Calculated properties

NaCl-type chromium monocarbide, biaxially strained by -2% in the (001) plane by MACE-MPA-0 (machine-learned potential) (remark: without LO-TO splitting) -> maximum zone-center phonon frequency (no LO-TO splitting) 341 cm^-1